Computed values

α-Al2O3 (space group R-3c), P on O's site by r2SCAN with HSE06 band edges (remark: the host's gap may be too narrow; this method missed its lab check) -> trap level Et − Ev (+/0) 3.56 eV, donor ionization energy (+/0) 4.55 eV, acceptor ionization energy (0/−) 4.60 eV, trap depth Ec − Et (0/−) 3.51 eV
single Ti atom adsorbed on a suspended h-BN monolayer by r2SCAN+rVV10 (remark: such values missed their lab check) -> trap level Et − Ev (2+/+) -1.64 eV, ε(+2/+1) − E_vac -7.68 eV, trap level Et − Ev (+/0) 1.84 eV, ε(+1/0) − E_vac -4.21 eV
cuprite Cu2O, Pt dopant on a Cu site (Pt_Cu) by DFT-HSE06 (remark: spin-orbit coupling matters here, and is left out; less sure for a partly filled d or f shell) -> acceptor ionization energy (0/−) 1.16 eV, trap depth Ec − Et (0/−) 0.87 eV
interstitial In impurity in a-Si:H with hydrogen concentration of 10 at.%, lowest-energy site per supercell, averaged over supercells by DFT-r2SCAN (remark: not checked against measurements; a learned potential made the glass; charge or spin leaves the guest in some cells; inside a band) -> trap level Et − Ev (3+/+) -0.31 eV